According to r2SCAN+rVV10, HCl on the (001) face of fluorinated monoclinic ZrO$_2$ with 7.5 bridging F/nm² (coverage 0.93 per nm², reacted: split into Cl (on Zr) and H (on O), 1 Cl-H bond opened) has a shortest Cl(adsorbate)-Zr(surface) bond length of 2.46 Å and a shortest H(adsorbate)-O(surface) bond length of 0.97 Å.